Within revPBE+D3(BJ), orthorhombic sodium hydroxide (remark: doubtful) is found to have a hole conductivity effective mass (directional harmonic mean) of 1.546 m0.
InScO3 (P63/mmc) was studied in DFT (PBEsol) (remark: doubtful), where its hole conductivity effective mass (directional harmonic mean) equals 0.696 m0.